Simulation summary

Calculations on the (110) face of ordered Cs0.8K0.2Au in P4/mmm, tetragonal (5.9 Å thin film) with HSE06 hybrid DFT yield an EA of 1.88 eV. Calculations on a (100) film of Na3H2I (about 9 Å thick (on the ordered crystal's own axes), with Rb for the outermost Na) with HISS yield an EA of 0.58 eV. Calculations on the (001) face of calcium nitride fluoride in Fd-3m, cubic (9.9 Å thin film) with N12 yield an EA of 1.31 eV. With TASK, we obtain for a sheet of CBiO3 in R-3m, rhombohedral (layer count 1) an EA of 1.90 eV. With r2SCAN meta-GGA, we obtain for a (11-20) film of BaMoF6 (~11 Å thick, indexed on the ordered crystal's axes) an EA of 5.44 eV. With HISS+SOC, we obtain for a sheet of ordered Hf0.5Zr0.5S2 in C2/c, monoclinic (layer count 1) an EA of 5.03 eV. Calculations on a sheet of GeBi2Se4 in R3m, rhombohedral (layer count 1) with TPSS (remark: doubtful) yield an EA of 4.81 eV. Calculations on the (11-20) face of Cs2PdTeO6 in P-3m1, trigonal (6.4 Å thin film) with vdW-DF2 yield an EA of 3.72 eV. With r2SCAN+rVV10, we obtain for the (11-20) face of RbCdIrCl6 in P312, trigonal (6.5 Å thin film) an EA of 5.32 eV. With r2SCAN+rVV10, we obtain for the (001) face of CsAuSe3 in C2/c, monoclinic (10.6 Å thin film) an EA of 3.37 eV. Calculations on the (100) face of AgCu2PSe4 in I-42m, tetragonal (11.4 Å thin film) with r2SCAN meta-GGA yield an EA of 4.29 eV. With DFT (PBEsol), we obtain for a neutral Cu vacancy in a sheet of Cu2CrS4 (28-atom cell) an EA of 5.45 eV. Calculations on the (010) face of SrCa2Te3 in Immm, orthorhombic (12.8 Å thin film) with optB88-vdW yield an EA of 2.98 eV. Calculations on the (100) face of Ag2HgSiSe4 in I-42m, tetragonal (11.7 Å thin film) with r2SCAN meta-GGA yield an EA of 4.95 eV. With r2SCAN meta-GGA, we obtain for the (110) face of BaYNO in Pca21, orthorhombic (10.9 Å thin film) an EA of 0.81 eV. Calculations on the (100) face of MgAg2TiS4 in I-4, tetragonal (5.6 Å thin film) with DFT (PBEsol) yield an EA of 4.27 eV. With HSE06 hybrid DFT, we obtain for the (11-20) face of La2AsBi in R-3m, rhombohedral (8.9 Å thin film) an EA of 3.35 eV. With DFT (PBEsol), we obtain for the (010) face of ordered CdS0.5Te0.5 in Pmc21, orthorhombic (15.0 Å thin film) an EA of 4.46 eV. Calculations on a sheet of ordered GaSe0.5S0.5 with DFT (PBEsol) yield an EA of 3.78 eV. With HSE06 hybrid DFT, we obtain for the (010) face of Ba2Au2Sn in Immm, orthorhombic (6.4 Å thin film) an EA of 2.56 eV. Calculations on the (001) surface of rock-salt AgCl in Fm-3m (8.2 Å film) with r2SCAN meta-GGA yield an EA of 4.06 eV. As measured, AgCl (Fm-3m) has an electron affinity of 3 eV. Calculations on a sheet of ordered PtS1.5Se0.5 in P2/m, monoclinic (N = 2 layers) with r2SCAN meta-GGA yield an EA of 4.74 eV. Calculations on the (110) face of RbSnCl2I in P21/m, monoclinic (9.2 Å thin film) with r2SCAN+D3(BJ)-ATM yield an EA of 2.80 eV. Calculations on the (010) face of Cr2Ag2SbS6 in C2/m, monoclinic (10.7 Å thin film) with r2SCAN meta-GGA yield an EA of 4.63 eV.